First-principles data

| Formula | Symmetry | System | Functional | Remark | Result |
|---|---|---|---|---|---|
| a-In–Ga–Zn–O with cation ratio In:Ga:Zn = 1:1:4 | - | Zn atom (bonded to 4 O at 1.93 to 2.01 Å) (the lower in coupling of 2 such), defect-free, melt-quenched sample 1 | HSE06 on r2SCAN geometries | such values missed their lab check; a learned potential made the glass | ⁶⁷Zn quadrupolar coupling constant C_Q -20.0 MHz |
| the gas-phase reaction MnI2 → MnI + I | - | - | CCSD(T)//PBE0-D3(BJ) | - | bond dissociation enthalpy at 298 K 310.7 kJ mol⁻¹ |
| aluminum (Al) | Fm-3m, no. 225 | substitutional magnesium (MgAl) | r2SCAN + defect scattering theory | - | residual resistivity per atomic percent in the dilute limit 0.495 μΩ cm per at.% |
| CH3CH(CH3)C(CH3)CH3 on the (10-15) surface of ruthenium | - | - | r2SCAN+rVV10//rev-vdW-DF2 | the same calculation in rev-vdW-DF2 missed its lab check | E_form using CH4 gas and H2 gas as references 2.77 eV |
| Al2SiO5 in the amorphous state | - | one N2 molecule, static geometry at the minimum-energy site of one simulation cell, centre 2.6 Å from the closest atom of the guest-free glass, closest contact N···O = 2.67 Å | r2SCAN+rVV10 | a learned potential made the glass | ω_harm of the guest (highest mode, fixed host) 2480 cm-1; 2nd largest harmonic wavenumber of the guest species with the host immobilized 240 cm-1; 3rd highest harmonic frequency from the guest-only partial Hessian 210 cm-1; 4th highest harmonic vibrational wavenumber of the guest in the rigid glass 130 cm-1; 5th highest harmonic vibrational wavenumber of the guest in the rigid glass 120 cm-1; 6th highest harmonic vibrational wavenumber of the guest in the rigid glass 90 cm-1 |
| the gas-phase dissociative ionization e⁻ + InHMeCl → InMeCl + H⁺ + 2 e⁻ | - | - | r2SCAN-D4//ωB97X-D3(BJ) | not checked against measurements | thermodynamic threshold energy at 0 K 16.36 eV |
| bare (-111)-oriented monoclinic ZrO2 surface | - | ordered monolayer of the phosphonic acid C11H25O3P (R-PO(OH)2 → RPO3H* + H*, R = undecyl, H* on a surface anion), areal density 2.25 nm⁻², 1-molecule supercell | rev-vdW-DF2 | this kind of calculation missed its lab check; such tilts were far too large; protons moved, so the layer isn't quite the equation's product | chain tilt with respect to the substrate normal 68 degrees |
| bixbyite indium oxide | - | indium-site lanthanum (LaIn), indium site of C2 point symmetry, uncharged defect | r²SCAN | - | minimum principal value of the onsite force-constant tensor Φ_ii of the lanthanum atom 12.1 eV/Å²; on-site IFC of La (intermediate axis) 16.1 eV/Å²; La self-force constant along the stiffest principal axis 19.2 eV/Å² |
| cubic cadmium sulfide | F-43m, no. 216 | tantalum at an interstitial site (Ta_i) | G₀W₀@r2SCAN + r2SCAN relaxation energies | a lower state may be missing; spin-orbit coupling matters here, and is left out; less sure for a partly filled d or f shell; an unsure finite-size correction; a charge may not be stable; not converged with the cell's size; not checked against measurements | charge-state transition level (3+/2+) referenced to the VBM 1.43 eV |
| amorphous Si3N4 with NH2 and NH surface densities of 4.3 and 4.3 nm⁻², respectively | - | surface N atom (bonded to H and Si, and to C of the adsorbate; donating an H bond to N; 0.6 Å below the adsorbate-free surface's top heavy atom) beside reacted hexafluorobutadiene (split into C4F5 (on N) and F (on Si)), 0.86 nm⁻² coverage | r2SCAN ΔSCF on r2SCAN+rVV10 geometries | its lab check passed, but had no case like this; one small patch, and a learned potential made the glass; the surface is metastable, as it has a lower form; other products may be lower | E_B(N 1s) (adsorbate-free surface E_vac = 0, calibrated to one experimental line) 402.67 eV; N 1s binding energy shift relative to the substrate peak 1.65 eV; N 1s initial-state shift vs. the substrate line 1.19 eV; screening component of the substrate-referenced nitrogen 1s binding-energy shift 0.46 eV |
| the gas-phase dissociation MoCl3(NH2) → MoCl2(NH2) + Cl | - | - | r2SCAN-D4//ωB97X-D3(BJ) | not checked against measurements | bond dissociation energy at 0 K 3.58 eV |
| gas-phase reaction Zn(nBu)Cl → ZnCl + nBu | - | - | a collision-limit estimate on ωB97M(2)//PBE0-D3(BJ) | not checked against measurements | log10 of the upper limit to the high-pressure-limit rate constant (s⁻¹) at 200 °C -14.4; log10 of the upper limit to the high-pressure-limit rate constant (s⁻¹) at 300 °C -8.6; log10 of the upper limit to the high-pressure-limit rate constant (s⁻¹) at 400 °C -4.5 |
| bare TiN(100) slab | - | full inhibitor layer of pivalic acid (bound by tBuCOOH → C5H9O2* + ½ H2), surface cell area 1.78 nm², 3.9 molecules nm⁻² | rev-vdW-DF2//r2SCAN+rVV10 | r2SCAN+rVV10 missed its lab check on layers' densities and losses; its electronic state is in doubt | mean reaction energy, ΔE_rxn, per molecule -2.06 eV; re-adsorption reaction energy of the least strongly bound molecule -0.55 eV |
| IGZO (InGaZnO4) | P2/m, no. 10 | indium vacancy (VIn), Ga and Zn ordered in rows, charge -1, spin 1, on the In site with 6 O at a mean 2.19 Å, about C2h symmetry, nucleus: Zn with 5 O at 1.96 to 2.21 Å, 2.02 Å from the atom with the most spin, mean of 2 alike | DD-PBE0 on HSE06 geometries | this charge is never the stable one | quadrupole coupling constant of ⁶⁷Zn -7.78 MHz; atomic spin population (Voronoi partitioning) 0.007 electrons |
| the gas-phase dissociation GaBr3(OMe2)⁺ → GaBr2(OMe2) + Br⁺ | - | - | ωB97M-V//ωB97X-D3(BJ) | not checked against measurements | fragmentation energy at 0 K 5.97 eV |
| Cu(CF3C(O)CC(CF3)O)(hfac) adsorbed on Al-terminated θ-CuAl2(001) | - | hfac: hexafluoroacetylacetonate | rev-vdW-DF2 | - | longest C-C bond length in the adsorbate 1.53 Å; longest C–F bond in the adsorbed species 1.38 Å; adsorbate Cu–C bond length 2.02 Å |
| TaBr5/Al(C2H5)3 thermal ALD of Al3Ta (TaBr5 dosed first) on Al-terminated Al3Ta(110) | - | doses: 10 Pa for 2 s then 100 Pa for 10 s, with 5 s purges | a mean-field microkinetic model on RPBE//rev-vdW-DF2 (worse than guessing on published processes) | this model missed its lab check; saturation is unsure, as dense layers rebuild the surface; no growth of Al3Ta, with solid Ta2C favoured; that may be false, as this functional puts deposition too far uphill | net GPC (Al, 100 °C) 0.00 atoms/nm²; net GPC (Ta, 100 °C) 0.00 atoms/nm² |
| cathodic reaction of [PtCl2(OH)3(H2O)]⁻ with 2 H⁺ and 2 e⁻ to give [PtCl2(OH)(H2O)]⁻ and 2 H2O in aqueous media | - | - | ωB97M-V/SMD//B3LYP-D4 with no outer waters | this method missed its lab check; the method's mean absolute error on like measurements is 0.49 V | standard reduction potential vs. SHE 1.18 V |
| Cs adatom on free-standing graphene with a tetravacancy (one C and its three nearest neighbours removed) | - | - | HSE06+rVV10 on r2SCAN+rVV10 geometries | the same calculation in r2SCAN+rVV10 missed its lab check | adsorption energy at the most stable site, relative to the isolated atom (positive = bound) 3.30 eV; E_TS (through-sheet penetration, free atom = 0) 3.45 eV; energy of the most strongly bound site measured from the adatom state on the pristine sheet -1.65 eV; transition-state energy for passing through the sheet, relative to an adatom on the pristine sheet 5.10 eV |
| polar orthorhombic HfO2 (space group Pca2_1) with 3.12% of the cations replaced by Gd and 3.12% by Ta | - | stress-free, one Hf30GdTaO64 SQS, homogeneous ferroelectric reversal, oxygen shifting across the cation planes via the Pbcm phase | r2SCAN+rVV10 | not checked against measurements | energy barrier to polarisation reversal, ΔE_b 163.0 meV per formula unit; energy of the switched state relative to the initial state, with the dopant sites unchanged 0.3 meV per formula unit; switched charge density along c divided by two (P_s) 67.9 μC cm⁻² |
| low quartz (silica) | - | germanium-fluorine pair (GeSi–FO), charge 0, spin 1/2, about C1 symmetry, nucleus: O with 1 Si at 1.62 Å and 1 Ge at 1.76 Å, 1.76 Å from the atom with the most spin, mean of 2 alike | r2SCAN on HSE06 geometries | in a test radical the isotropic part was over 25% off the all-electron value | ¹⁷O isotropic hyperfine coupling constant -55.6 MHz; oxygen-17 anisotropic hyperfine constant b, defined by A∥ = a + 2b -19.7 MHz |
| FeSi-type cobalt monosilicide | - | - | rev-vdW-DF2 | not checked against measurements | Gibbs free energy of formation at 200 °C (harmonic approximation) -0.569 eV/atom; Gibbs free energy of formation at 300 °C (harmonic approximation) -0.567 eV/atom; Gibbs free energy of formation at 400 °C (harmonic approximation) -0.565 eV/atom |
| loss of neutral Ca from gas-phase Ca(OH)⁺ to give OH⁺ | - | - | ωB97M-V//ωB97X-D3(BJ) | not checked against measurements | fragmentation energy at 0 K 11.52 eV |
| S substituting for Al at the coincidence interface of RuAl(110) with Ti(0001) | - | one solute atom per 1.26 nm², matched at 10:18 surface cells, rotated by 5.3°, Ti strained by -2.2% and -4.2% | r²SCAN | this method missed its lab check; an idealized interface, with no sites tried inside the Ti; the conductor would break within itself first | Rice-Wang strengthening energy per solute atom (positive = strengthening, negative = embrittling), solute remaining on the RuAl surface -0.95 eV; shift in the work of separation per unit interface area due to segregation, for cleavage leaving the solute on RuAl -0.12 J/m² |